Calculations on the (010) surface of Cs2MnTe2 (Ibam) with r²SCAN yield a valence band maximum below the vacuum level of 3.3 eV. Calculations on CuAlSnS$_{4}$ (Imma, no. 74) with BSE on r²SCAN yield a S K-edge linear dichroism of 0.26 Mb and a BSE core-exciton binding energy of the first S K-edge peak of 0.0 eV. Calculations on CaBi2Te4 (R-3m) with r²SCAN+rVV10 yield a ρ$_{calc}$ of 6.65 g/cm^3, an energy relative to competing phases of 24 meV/atom and a cohesion energy of 3.17 eV/atom. Calculations on Rb$_{2}$Sn$_{2}$S$_{3}$ (I2$_{1}$3, no. 199) with r²SCAN+rVV10 yield a volume per atom of 35 A^3/atom.